Calculated properties

Within HSE06 on r2SCAN geometries, an O atom (bonded to 2 Ga and 1 Zn at 1.82 to 2.02 Å) in a-Ga-Zn-O (cation ratio Ga:Zn = 2:1) (undefected host, quenched structure no. 3) (remark: such values missed their lab check; a learned potential made the glass) is found to have a quadrupole coupling C_Q of ¹⁷O of 4.25 MHz.
An O atom (bonded to 2 Ga and 1 Zn at 1.83 to 1.95 Å) in amorphous Ga-Zn oxide (Ga:Zn = 1:5) (defect-free, quenched sample 3) was studied in r²SCAN (remark: such values missed their lab check; a learned potential made the glass), where its quadrupole coupling C_Q of ¹⁷O equals 4.26 MHz and its field-gradient asymmetry η equals 0.81.
Within HSE06 on r2SCAN geometries, an O atom (bonded to 4 In; 3.52 Å from the defect) at an O vacancy holding one H (charge +1; as H on metal; the missing O was bonded to 4 In; nearest metals In at 2.0 Å, In at 2.4 Å, In at 2.5 Å, In at 2.6 Å and In at 3.4 Å) in amorphous In2O3 (remark: such values missed their lab check; a learned potential made the glass) is found to have a quadrupole coupling C_Q of ¹⁷O of -1.35 MHz.
Within LAK on r2SCAN geometries, an O atom (bonded to 1 In and 2 Ga; 2.56 Å from the defect) at an O vacancy (charge +2; the missing O was bonded to 1 In, 1 Ga and 2 Zn; nearest metals In at 2.2 Å, Zn at 2.3 Å, Ga at 2.5 Å, Zn at 2.6 Å and In at 3.6 Å) in amorphous 3:2:1 indium-gallium-zinc oxide (remark: such values missed their lab check; a learned potential made the glass; includes a lasting rearrangement of the glass) is found to have a quadrupole coupling C_Q of ¹⁷O of -4.52 MHz.
An O atom (bonded to 1 In and 2 Ga at 1.91 to 2.13 Å) in a-In-Ga-O (cation ratio In:Ga = 1:5) (undefected host, quenched structure no. 8) was studied in HSE06 on r2SCAN geometries (remark: such values missed their lab check; a learned potential made the glass), where its quadrupole coupling C_Q of ¹⁷O equals 6.96 MHz.
An O atom (bonded to 1 In and 3 Zn; 2.93 Å from the defect) at an O vacancy (charge +2; the missing O was bonded to 1 In and 3 Zn; nearest metals Zn at 2.0 Å, Zn at 2.1 Å, Zn at 2.5 Å, In at 2.8 Å and In at 2.9 Å) in a-In-Zn-O (cation ratio In:Zn = 1:2) was studied in r²SCAN (remark: such values missed their lab check; a learned potential made the glass; includes a lasting rearrangement of the glass), where its quadrupole coupling C_Q of ¹⁷O equals -2.50 MHz and its field-gradient asymmetry η equals 0.53.
An O atom (bonded to 2 Ga and 1 Zn at 1.87 to 1.96 Å) in amorphous 1:2:1 indium-gallium-zinc oxide (undefected host, quenched structure no. 7) was studied in HSE06 on r2SCAN geometries (remark: such values missed their lab check; a learned potential made the glass; the sign means little, as η is near 1), where its quadrupole coupling C_Q of ¹⁷O equals 5.34 MHz.
Within HSE06 on r2SCAN geometries, an O atom (bonded to 1 In and 2 Ga; 2.70 Å from the defect) at an O vacancy (charge 0; the missing O was bonded to 4 In; nearest metals In at 2.0 Å, In at 2.1 Å, In at 2.2 Å, In at 2.6 Å and Ga at 3.5 Å) in amorphous 3:1:2 indium-gallium-zinc oxide (remark: such values missed their lab check; a learned potential made the glass; includes a lasting rearrangement of the glass) is found to have a quadrupole coupling C_Q of ¹⁷O of 5.68 MHz.
Within HSE06 on r2SCAN geometries, an O atom (bonded to 1 In and 2 Ga; 2.90 Å from the defect) (the higher in coupling of 2 such) at an O vacancy holding two H (charge 0; as two H on metals; the missing O was bonded to 2 In and 1 Ga; nearest metals Ga at 1.9 Å, Ga at 2.7 Å, In at 2.9 Å, Ga at 3.2 Å and In at 3.3 Å) in a-In-Ga-O (cation ratio In:Ga = 1:2) (remark: such values missed their lab check; a learned potential made the glass) is found to have a quadrupole coupling C_Q of ¹⁷O of 5.17 MHz.
Within HSE06 on r2SCAN geometries, an O atom (bonded to 2 In and 1 Ga; 2.21 Å from the defect) at an O vacancy (charge +2; the missing O was bonded to 1 In and 2 Ga; nearest metals Ga at 2.3 Å, Ga at 2.4 Å, In at 2.6 Å, Zn at 2.8 Å and Ga at 3.1 Å) in amorphous 2:3:1 indium-gallium-zinc oxide (remark: such values missed their lab check; a learned potential made the glass; includes a lasting rearrangement of the glass) is found to have a quadrupole coupling C_Q of ¹⁷O of 4.73 MHz.
Within LAK on r2SCAN geometries, an O atom (bonded to 1 In and 2 Ga; 2.73 Å from the defect) at an O vacancy with one H 3.1 Å away (charge -1; as H on metal; the missing O was bonded to 3 Ga; the metals nearest to the vacant site are Ga at 1.6 Å, Ga at 2.3 Å, Ga at 2.6 Å, Ga at 3.0 Å and Zn at 3.2 Å) in amorphous 1:4:1 indium-gallium-zinc oxide (remark: such values missed their lab check; a learned potential made the glass; it may ionize in a larger cell; metals trap two of the electrons, and in HSE06 such forms are almost never as stable as charge +1; includes a lasting rearrangement of the glass) is found to have a quadrupole coupling C_Q of ¹⁷O of 4.21 MHz.
An O atom (bonded to 2 Ga and 1 Zn at 1.84 to 2.16 Å) in amorphous Ga-Zn oxide (Ga:Zn = 5:1) (defect-free, quenched sample 7) was studied in HSE06 on r2SCAN geometries (remark: such values missed their lab check; a learned potential made the glass), where its quadrupole coupling C_Q of ¹⁷O equals 5.85 MHz.
An O atom (bonded to 3 In and 1 Ga; 2.88 Å from the defect) at an O vacancy holding two H (charge 0; as two H on metals; the missing O was bonded to 3 In and 1 Zn; nearest metals In at 2.0 Å, In at 2.1 Å, Zn at 2.5 Å, In at 2.6 Å and Zn at 3.2 Å) in amorphous 2:1:3 indium-gallium-zinc oxide was studied in r²SCAN (remark: such values missed their lab check; a learned potential made the glass), where its quadrupole coupling C_Q of ¹⁷O equals 3.46 MHz and its field-gradient asymmetry η equals 0.59.
An O atom (bonded to 1 Ga and 2 Zn; 3.60 Å from the defect) at an O vacancy (charge 0; the missing O was bonded to 1 Ga and 3 Zn; nearest metals Zn at 1.7 Å, Zn at 1.7 Å, Zn at 1.9 Å, Ga at 2.1 Å and Ga at 3.3 Å) in amorphous 1:3:6 indium-gallium-zinc oxide was studied in HSE06 on r2SCAN geometries (remark: such values missed their lab check; a learned potential made the glass), where its quadrupole coupling C_Q of ¹⁷O equals 4.60 MHz.
An O atom (bonded to 2 In and 2 Zn; 2.98 Å from the defect) at an O vacancy with one H 2.2 Å away (charge -1; as H on metal; the missing O was bonded to 1 In, 1 Ga and 1 Zn; the metals nearest to the vacant site are In at 1.6 Å, Ga at 1.7 Å, Zn at 2.5 Å, Zn at 2.7 Å and Ga at 3.7 Å) in amorphous InGaZnO4 (a-InGaZnO4) was studied in HSE06 on r2SCAN geometries (remark: such values missed their lab check; a learned potential made the glass; metals trap two of the electrons, and in HSE06 such forms are almost never as stable as charge +1; the sign means little, as η is near 1), where its quadrupole coupling C_Q of ¹⁷O equals -1.09 MHz.
Within LAK on r2SCAN geometries, an O atom (bonded to 1 In, 1 Ga and 1 Zn; to 3 In and 1 Zn without the defect; 2.58 Å from the defect) at an O vacancy (charge +2; the missing O was bonded to 2 In and 1 Ga; nearest metals Ga at 1.3 Å, In at 2.4 Å, In at 2.5 Å, Zn at 2.9 Å and In at 3.3 Å) in amorphous In-Ga-Zn oxide (In:Ga:Zn = 10:1:1) (remark: such values missed their lab check; a learned potential made the glass; includes a lasting rearrangement of the glass) is found to have a quadrupole coupling C_Q of ¹⁷O of 5.50 MHz.
An O atom (bonded to 1 In and 2 Ga at 1.79 to 2.09 Å) in amorphous In-Ga oxide (In:Ga = 1:1) (defect-free, quenched sample 7) was studied in HSE06 on r2SCAN geometries (remark: such values missed their lab check; a learned potential made the glass), where its quadrupole coupling C_Q of ¹⁷O equals 5.13 MHz.
Within LAK on r2SCAN geometries, an O atom (bonded to 1 In and 4 Zn; 1.79 Å from the defect) at an O vacancy holding two H (charge +2; as one H on metal and a hydroxyl; the missing O was bonded to 2 In and 2 Zn; nearest metals Zn at 1.8 Å, In at 2.4 Å, In at 2.4 Å, Zn at 2.8 Å and Zn at 3.6 Å) in a-In-Zn-O (cation ratio In:Zn = 1:5) (remark: such values missed their lab check; a learned potential made the glass; the sign means little, as η is near 1) is found to have a quadrupole coupling C_Q of ¹⁷O of -2.47 MHz.
Within HSE06 on r2SCAN geometries, an O atom (bonded to 2 In and 1 Ga; 3.16 Å from the defect) at an O vacancy holding one H (charge -1; as H on metal; the missing O was bonded to 3 In and 1 Zn; nearest metals In at 1.9 Å, Zn at 2.2 Å, In at 2.3 Å, In at 2.5 Å and Ga at 3.2 Å) in amorphous In-Ga-Zn oxide (In:Ga:Zn = 4:1:1) (remark: such values missed their lab check; a learned potential made the glass; it may ionize in a larger cell; metals trap two of the electrons, and in HSE06 such forms are almost never as stable as charge +1) is found to have a quadrupole coupling C_Q of ¹⁷O of 4.13 MHz.
Within LAK on r2SCAN geometries, an O atom (neighbours Ga at 1.85 Å (which has 4 O), Ga at 1.89 Å (4 O), Ga at 1.98 Å (3 O); 3.07 Å from the defect) at an O vacancy (charge 0; the missing O was bonded to 1 Ga and 3 Zn; nearest metals Zn at 1.6 Å, Ga at 1.6 Å, Zn at 1.8 Å, Ga at 3.0 Å and Zn at 3.0 Å) in amorphous Ga-Zn oxide (Ga:Zn = 1:1) (remark: such values missed their lab check; a learned potential made the glass) is found to have a quadrupole coupling C_Q of ¹⁷O of 5.18 MHz and a field-gradient asymmetry η of 0.46.
An O atom (bonded to 3 In; 3.81 Å from the defect) at interstitial H (charge +1; as a hydroxyl; nearest metals Zn at 2.3 Å, In at 2.4 Å, In at 2.4 Å, In at 2.6 Å and In at 3.7 Å) in a-In-Zn-O (cation ratio In:Zn = 5:1) was studied in r²SCAN (remark: such values missed their lab check; a learned potential made the glass), where its quadrupole coupling C_Q of ¹⁷O equals 5.81 MHz and its field-gradient asymmetry η equals 0.55.
An O atom (bonded to 3 In and 1 Zn; 3.13 Å from the defect) at interstitial H (charge -1; as H on metal; nearest metals Zn at 1.7 Å, In at 1.9 Å, Zn at 2.9 Å, Zn at 3.3 Å and Zn at 3.4 Å) in a-In-Zn-O (cation ratio In:Zn = 1:1) was studied in HSE06 on r2SCAN geometries (remark: such values missed their lab check; a learned potential made the glass; usually not the lowest form at this charge; includes a lasting rearrangement of the glass), where its quadrupole coupling C_Q of ¹⁷O equals -1.55 MHz.
An O atom (bonded to 2 In, 1 Ga and 1 Zn; 3.93 Å from the defect) at an O vacancy (charge +2; the missing O was bonded to 2 In and 1 Zn; nearest metals In at 2.3 Å, Zn at 2.6 Å, Zn at 2.8 Å, In at 2.9 Å and Zn at 3.2 Å) in amorphous In-Ga-Zn oxide (In:Ga:Zn = 2:1:2) was studied in r²SCAN (remark: such values missed their lab check; a learned potential made the glass), where its quadrupole coupling C_Q of ¹⁷O equals -1.68 MHz and its field-gradient asymmetry η equals 0.33.
An O atom (neighbours Ga at 1.83 Å (which has 4 O), Ga at 1.89 Å (3 O), Zn at 1.98 Å (4 O); 2.81 Å from the defect) at interstitial H (charge -1; as H on metal; nearest metals Ga at 1.6 Å, Zn at 2.9 Å, Zn at 3.1 Å, Ga at 3.2 Å and Zn at 3.4 Å) in a-Ga-Zn-O (cation ratio Ga:Zn = 1:2) was studied in r²SCAN (remark: such values missed their lab check; a learned potential made the glass; usually not the lowest form at this charge), where its quadrupole coupling C_Q of ¹⁷O equals 5.91 MHz and its field-gradient asymmetry η equals 0.53.